Computed values

Compound  Case  Theory  Remark  Preferred charge state in the p-type limit (Fermi level at the Si0.75Ge0.25 VBM) [e]  Stable charge state for the Fermi level at the Si0.75Ge0.25 conduction band minimum [e]
Si0.75Ge0.25(001)/SiO2 interface with Si0.75Ge0.25 pseudomorphically strained to Si  Si dangling bond (backed by two Si and one Ge, a model of the Pb1 centre) with added O near the interface, 1.0 Å deep in Si0.75Ge0.25, measured from interface 1  TASK  one site in one model; shallow levels aren't counted; a lower structure may be missing; the passivant also bonds to other atoms; its rebonding leaves an atom further out short of a bond; its depth differs with its charge  0.00  -1
interstitial hydrogen close to the interface of a HfO2/SiO2 bilayer on (001)-oriented Si0.75Ge0.25 biaxially strained to the Si lattice constant  1.4 Å into the amorphous SiO2 from interface 4, the lower (001) face of Si0.75Ge0.25 against SiO2, bonded to 1 Si at charge +1, bonded to 1 Si at charge -1  HSE06  one site in one model; shallow levels aren't counted; its rebonding leaves an atom further out short of a bond  1  -1